Calculated properties

r2SCAN meta-GGA run on Ba10Cu3La2N6O6 (C2/m, no. 12) finished: bulk elastic modulus = 75 GPa
r2SCAN meta-GGA run on Au2HfMgO4 (C2/c, no. 15) finished: shear modulus = 43 GPa, Young's modulus of elasticity = 116 GPa
HSE06 hybrid DFT run on Ba12O36PtSr5U6 (P-1, no. 2) finished: E_f = -3.11 eV atom⁻¹
r2SCAN meta-GGA run on C18Si17Ta36Tl (P-6m2, no. 187) finished: atomic volume = 13.8 Å3/atom